Calculated properties

[r2SCAN+rVV10] a 5-layer stack of MoS2 in AbA BcB CaC AbA BaB stacking, sites lettered from the bottom, anions in capitals (remark: not checked against measurements): interlayer binding energy per interface = 22.19 meV Å⁻², potential step (top vacuum minus bottom vacuum) = -168.8 mV, OOP 2D polarization (positive when pointing up) = -1.495 pC/m
[rev-vdW-DF2] bilayer of H-WSTe (Te-W-S from the bottom) on WSe2 sliding from AbA BcB to AbA CaC stacking, stacking sequence read from the bottom up, capital letters denote anions, lattice-matched by strain (remark: not checked against measurements; sensitive to the choice of valence shells): binding energy between AbA CaC-stacked layers = 23.11 meV Å⁻², E_barrier for sliding from AbA CaC = 19.84 meV per unit cell, energy barrier per unit area for sliding out of AbA CaC stacking = 2.076 meV Å⁻², sliding barrier (out of AbA BcB stacking) = 11.75 meV per unit cell, maximum interlayer shear stress for sliding out of AbA CaC stacking = 516 MPa
[r2SCAN+rVV10] 5-layer stack of BN in Ab Bc Ab Ba Ac stacking, registry given bottom first, anions in caps (remark: not checked against measurements): interlayer binding energy per interface = 21.50 meV Å⁻², potential step (top vacuum minus bottom vacuum) = 115.5 mV, OOP 2D polarization (positive when pointing up) = 1.023 pC/m
[DFT (LDA)] bilayer of H-MoSTe (Te-Mo-S from the bottom) on MoSe2 sliding from AbA BaB to AbA CbC stacking, stacking sequence read from the bottom up, capital letters denote anions, lattice-matched by strain (remark: not checked against measurements; the LDA lacks long-range dispersion): binding energy between AbA BaB-stacked layers = 15.05 meV Å⁻²